Computed values

With SG4, we obtain for Ca$_4$AuZn [P4/mmm] a heat of formation of -0.3 eV per atom.
Calculations on Mo$_4$C$_3$ [Cmmm] with HSE06 (remark: doubtful: it includes the strain energy of another functional's geometry) yield a heat of formation of 0.0 eV per atom.
With LDA, we obtain for SrCa$_2$Au [P4mm] a heat of formation of -0.4 eV per atom.
With SCAN, we obtain for Pb2Zn2S3Se [P3m1] a heat of formation of -0.6 eV per atom.
Calculations on ordered Ge$_{0.625}$Si$_{0.375}$ [Cm] with PBEsol yield a heat of formation of 0.0 eV per atom.
With vdW-DF-cx, we obtain for Nb$_6$CN$_5$ [P$\bar{6}$m2] (remark: doubtful: it includes the strain energy of another functional's geometry) a heat of formation of -1.4 eV per atom.
Calculations on SrCaIn2Sn8 [C2/m] with LDA yield a heat of formation of -0.3 eV per atom.
Calculations on Nb$_2$W$_2$C$_3$ [Imm2] with vdW-DF2 (remark: doubtful: it includes the strain energy of another functional's geometry) yield a heat of formation of -0.2 eV per atom.
With MS1, we obtain for Cu$_3$In$_2$ [P$\bar{3}$m1] (remark: doubtful: it includes the strain energy of another functional's geometry) a heat of formation of 0.0 eV per atom.
Calculations on Li2CaOSe [P4/mmm] with r2SCAN yield a heat of formation of -2.1 eV per atom.
Calculations on Y$_3$Lu$_3$WO$_{12}$ [R3] with BEEF-vdW yield a heat of formation of -3.4 eV per atom.
Calculations on RbKMgGeO$_4$ [I$\bar{4}$] with r²SCAN+D3(BJ)-ATM yield a heat of formation of -2.2 eV per atom.
Calculations on SrAuGaN [P4/nmm] with r2SCAN yield a heat of formation of -0.6 eV per atom.
Calculations on LaPdIn$_3$ [I4mm] with rVV10 (remark: doubtful: it includes the strain energy of another functional's geometry) yield a heat of formation of -0.5 eV per atom.
Calculations on W$_2$GaC [P6$_3$/mmc] with HSE06 yield a heat of formation of 0.1 eV per atom.
Calculations on Nb$_3$Pd [Pm$\bar{3}$n] with PBEsol yield a heat of formation of -0.2 eV per atom.
Calculations on HgMg$_3$Te$_3$Se [Pm] with r2SCAN yield a heat of formation of -0.9 eV per atom.
With HSE06, we obtain for zircon-type lutetium vanadate [I4$_1$/amd] a heat of formation of -3.1 eV per atom.
With mBEEF, we obtain for Ti$_2$SiMoC$_4$ [P3m1] a heat of formation of 0.0 eV per atom.
Calculations on Pb$_2$CdSSe$_2$ [Imm2] with r²SCAN+SOC (remark: doubtful: it includes the strain energy of another functional's geometry) yield a heat of formation of -0.6 eV per atom.
Calculations on Hg$_2$Zn$_3$Se$_4$Te [R3m] with r²SCAN+D3(BJ) yield a heat of formation of -0.5 eV per atom.
With HSE06, we obtain for InAl$_2$AsPSb [C2] a heat of formation of -0.4 eV per atom.
With PBEsol, we obtain for Ti$_2$SbS [R3m] a heat of formation of -1.0 eV per atom.
With MACE-MPA-0 (machine-learned potential), we obtain for Sc$_2$SnO$_5$ [Cmc2$_1$] a heat of formation of -2.9 eV per atom.
Calculations on MgCd$_3$S$_2$Se$_2$ [R3m] with vdW-DF3-opt1 yield a heat of formation of -0.8 eV per atom.
With optB88-vdW, we obtain for Ba3SnN [Pm-3m] a heat of formation of -0.7 eV per atom.
Calculations on CaRhSn [P4/nmm] with LDA (remark: doubtful: it includes the strain energy of another functional's geometry) yield a heat of formation of -0.7 eV per atom.
Calculations on SrCuZn [P4/nmm] with HSE06 (remark: doubtful: it includes the strain energy of another functional's geometry) yield a heat of formation of -0.1 eV per atom.
Calculations on In$_5$As$_3$O$_3$ [Pmm2] with PBEsol+D3(BJ) (remark: doubtful: it includes the strain energy of another functional's geometry) yield a heat of formation of -0.5 eV per atom.
Calculations on Pd$_2$MgCu$_3$ [P4/mmm] with PBEsol yield a heat of formation of -0.1 eV per atom.
With HSE06, we obtain for TiHfS$_3$Se [P3m1] (remark: doubtful: it includes the strain energy of another functional's geometry) a heat of formation of -1.6 eV per atom.
Calculations on ordered ZnS$_{0.6}$Se$_{0.4}$ [R3m] with PBEsol yield a heat of formation of -0.8 eV per atom.